PBEsol on r2SCAN geometries gives Au solute in Nb2N in P-31m (Δμi ≤ 0 and vacancy E_f ≥ 0 as the only bounds on the rich limits, no limits from other compounds) (remark: the same calculation in r2SCAN missed its lab check) an equilibrium activation energy for diffusion by the Nb vacancy mechanism, relative to its most stable site (Nb-rich limit) of 6.11 eV and an equilibrium activation energy Q for diffusion via Nb vacancies in the N-rich limit, measured from its lowest-energy site of 4.50 eV.

optB86b-vdW on r2SCAN geometries gives Cd solute in Nb4N3 in I4/mmm (Δμi ≤ 0 and vacancy E_f ≥ 0 as the only bounds on the rich limits, no limits from other compounds) (remark: the same calculation in r2SCAN missed its lab check) an equilibrium activation energy for diffusion by the Nb vacancy mechanism, relative to its most stable site (Nb-rich limit) of 5.25 eV and an equilibrium activation energy Q for diffusion via Nb vacancies in the N-rich limit, measured from its lowest-energy site of 3.24 eV.

RPBE on r2SCAN geometries predicts that Ir solute in NbSi2 in P6_222 (Δμi ≤ 0 and vacancy E_f ≥ 0 as the only bounds on the rich limits, no limits from other compounds) (remark: the same calculation in r2SCAN missed its lab check; this route is in doubt) has an equilibrium activation energy for diffusion by the Nb vacancy mechanism, relative to its most stable site (Nb-rich limit) of 8.67 eV and an equilibrium activation energy Q for diffusion via Nb vacancies in the Si-rich limit, measured from its lowest-energy site of 6.36 eV.